Simulation summary

We ran r²SCAN+SOC on TaAu2Cu(110) surface (P4mm, #99) (4.1 Å thick) and found that its average DOS within approximately ±0.2 eV of the Fermi level is 0.745 states/eV per atom. When RhPd2In6(11-20) surface (P-3m1, #164) (8.9 Å thick) is calculated with r2SCAN (remark: doubtful), the average DOS within approximately ±0.2 eV of the Fermi level is 0.472 states/eV per atom. When In3GaAs2Sb2(100) surface (C2/m, #12) (13.4 Å thick) is calculated with r2SCAN, the average DOS within approximately ±0.2 eV of the Fermi level is 0.323 states/eV per atom. When Ag4Cu3 (C2/m, #12) is calculated with r²SCAN+SOC, the average DOS within approximately ±0.2 eV of the Fermi level is 0.269 states/eV per atom. When ScZr3Cu4(110) surface (P4/mmm, #123) (4.5 Å thick) is calculated with r²SCAN+SOC, the average DOS within approximately ±0.2 eV of the Fermi level is 1.066 states/eV per atom. We ran HISS on a (10-10) slab of Nb4V2C3 (approximately 9 Å in thickness, {11-20}-oriented with respect to the parent hexagonal axes) and found that its average DOS within approximately ±0.2 eV of the Fermi level is 0.353 states/eV per atom. We ran PBEsol on a (001) film of ThC (about 8 Å thick, with Nb for the outermost Th) and found that its average DOS within approximately ±0.2 eV of the Fermi level is 0.559 states/eV per atom. When a (10-10) slab of Mg2Eu (~11 Å thick) is calculated with BEEF-vdW, the average DOS within approximately ±0.2 eV of the Fermi level is 0.950 states/eV per atom, the spin polarization near the Fermi level is 20.86 % and the maximum site-projected spin moment is 6.762 Bohr magnetons. We ran BLYP on LaIrGa3 (I4mm, #107) and found that its average DOS within approximately ±0.2 eV of the Fermi level is 0.588 states/eV per atom. When MoNi2Si2 (P4/mbm, #127) is calculated with r2SCAN, the average DOS within approximately ±0.2 eV of the Fermi level is 0.136 states/eV per atom. We ran PBEsol on a (10-10) slab of CrRh2 (ca. 12 Å thick, outermost rhodium exchanged for platinum) and found that its average DOS within approximately ±0.2 eV of the Fermi level is 1.255 states/eV per atom, its spin polarization near the Fermi level is 8.32 % and its maximum site-projected spin moment is 2.279 Bohr magnetons. We ran optB86b-vdW on FeB-type zirconium monogermanide(110) surface (6.8 Å thick) and found that its average DOS within approximately ±0.2 eV of the Fermi level is 0.691 states/eV per atom. When Ca2Mg2Cu(11-20) surface (R-3m, #166) (5.2 Å thick) is calculated with r2SCAN, the average DOS within approximately ±0.2 eV of the Fermi level is 0.720 states/eV per atom. When the (100) surface of Hf2PdGe2 (P4/mbm) (9.8 Å film) is calculated with optB88-vdW, the average DOS within approximately ±0.2 eV of the Fermi level is 0.613 states/eV per atom. We ran HSE06 on TiTa(100) surface (Cmmm, #65) (4.6 Å thick) (remark: doubtful) and found that its average DOS within approximately ±0.2 eV of the Fermi level is 1.199 states/eV per atom. We ran r2SCAN on NdNi2Ge2 (I4/mmm, #139) and found that its average DOS within approximately ±0.2 eV of the Fermi level is 0.866 states/eV per atom, its spin polarization near the Fermi level is -7.05 % and its maximum site-projected spin moment is 2.822 Bohr magnetons. We ran PBEsol on ZrAuGa(110) surface (Pnma, #62) (3.4 Å thick) and found that its average DOS within approximately ±0.2 eV of the Fermi level is 0.766 states/eV per atom. We ran PBEsol on TiNi8 (I4/mmm) and found that its average DOS within approximately ±0.2 eV of the Fermi level is 1.204 states/eV per atom, its spin polarization near the Fermi level is -45.06 %, its G_Hill is 98.46 GPa, its polycrystalline Young's modulus (Hill) is 257.5 GPa, its C11 is 382.4 GPa and its C12 is 101.2 GPa. We ran PBEsol on Fe5Co4Ni (P4/m) and found that its average DOS within approximately ±0.2 eV of the Fermi level is 0.959 states/eV per atom, its spin polarization near the Fermi level is -67.81 %, its G_Hill is 75.12 GPa, its polycrystalline Young's modulus (Hill) is 202.0 GPa, its C11 is 327.5 GPa and its C12 is 119.7 GPa. When YNiCuSi2 (I-4m2, #119) is calculated with r²SCAN-L, the average DOS within approximately ±0.2 eV of the Fermi level is 0.386 states/eV per atom. When Mg2Y3Sc(101) surface (P4/mmm, #123) (10.4 Å thick) is calculated with r2SCAN, the average DOS within approximately ±0.2 eV of the Fermi level is 1.393 states/eV per atom. When the (001) surface of RuRh2 (I4/mmm) (5.7 Å film) is calculated with LDA, the average DOS within approximately ±0.2 eV of the Fermi level is 1.327 states/eV per atom. We ran mTASK on Ti2Nb(001) surface (I4/mmm, #139) (4.4 Å thick) and found that its average DOS within approximately ±0.2 eV of the Fermi level is 1.624 states/eV per atom. We ran LDA on UAsS (P4/nmm) and found that its average DOS within approximately ±0.2 eV of the Fermi level is 1.727 states/eV per atom, its spin polarization near the Fermi level is 74.07 % and its maximum site-projected spin moment is 1.792 Bohr magnetons. In experiments on UAsS (P4/nmm), the ordered moment is 1.14 μB (for U, neutron diffraction). We ran HISS+SOC on La2Fe2Al2C (C2/m, #12) and found that its average DOS within approximately ±0.2 eV of the Fermi level is 0.306 states/eV per atom. When the (100) surface of ScRhAu2 (I-4m2) (4.0 Å film) is calculated with r2SCAN (remark: doubtful), the average DOS within approximately ±0.2 eV of the Fermi level is 0.439 states/eV per atom. When Sc8AgGa2(110) surface (C2/m, #12) (13.3 Å thick) is calculated with HSE12, the average DOS within approximately ±0.2 eV of the Fermi level is 0.533 states/eV per atom. We ran PBEsol on NiAgCu2(11-20) surface (R3m, #160) (5.2 Å thick) and found that its average DOS within approximately ±0.2 eV of the Fermi level is 0.755 states/eV per atom, its spin polarization near the Fermi level is -41.88 % and its maximum site-projected spin moment is 0.437 Bohr magnetons. When Sc4NbCo5(101) surface (P4/mmm, #123) (12.1 Å thick) is calculated with r²SCAN+rVV10, the average DOS within approximately ±0.2 eV of the Fermi level is 0.513 states/eV per atom, the spin polarization near the Fermi level is 33.98 % and the maximum site-projected spin moment is 1.974 Bohr magnetons. When the (110) surface of Ti4CrPd3 (P4/mmm) (4.1 Å film) is calculated with r2SCAN, the average DOS within approximately ±0.2 eV of the Fermi level is 1.167 states/eV per atom, the spin polarization near the Fermi level is 9.11 % and the maximum site-projected spin moment is 2.879 Bohr magnetons. When SrPt2In2 (P2_1/m, #11) is calculated with PBEsol, the average DOS within approximately ±0.2 eV of the Fermi level is 0.481 states/eV per atom. We ran HSE06 on HfRhNiSn (F-43m, #216) and found that its average DOS within approximately ±0.2 eV of the Fermi level is 0.477 states/eV per atom and its average Fermi velocity is 4.698 10⁵ m/s.